Simulation summary

Crystal, Symmetry, System, Functional, Remark, Result
LiInSSe, "I2₁2₁2₁, orthorhombic", uniaxially strained by +1.5% along [100], PBEsol, -, static dielectric constant 8.6
Cd₆S₅Se, "R3m, rhombohedral", -, PET-OMAD-S (machine-learned potential), -, elastic constant C44 13.72 GPa; Poisson's ratio (Hill average) 0.374; longitudinal speed of sound in a polycrystal 4.006 km/s; transverse speed of sound in a polycrystal 1.798 km/s; elastic Debye temperature 205.8 K
LaY₃Sb₂Se₂, "Pm, monoclinic", -1.5% biaxial strain parallel to (100), vdW-DF2, -, volume 29.9 Å³/atom
AgSnGaF₆, "P312, trigonal", -1% biaxial strain parallel to (112̄0), PBEsol, without LO-TO splitting, highest zone-center phonon 491 cm-1
SrZnHgAl₂, "Cmcm, orthorhombic", -, AM05, -, formation energy -0.30 eV/atom
Sr₂B₂S₅, "P1, triclinic", -, r²SCAN, doubtful: the result may have an error that comes from the set-up or the analysis, mean distance from Sr to its 8 nearest neighbours 3.107 Å
lanthanum scandate (LaScO₃), "R3c, rhombohedral", -, PBEsol, without LO-TO splitting, highest zone-center phonon 680 cm-1
Sc2NiP, Amm2, -, r²SCAN, -, density of states within about 0.2 eV of the Fermi level 0.576 states/eV per atom; mean Fermi velocity 2.783 10⁵ m/s